Simulation summary

## W2MoCrN4 (P-3m1), -0.75% uniaxial strain along [11-20]
MACE-MPA-0 (machine-learned potential) results
E_strain: 0.799 meV per atom
uniaxial stress (tension positive): -3.576 GPa

## ZrTi4N5 (I4/m), -1.5% uniaxial strain along [100]
GFN1-xTB (tight binding) results
E_strain: 2.014 meV per atom
uniaxial stress (tension positive): -4.777 GPa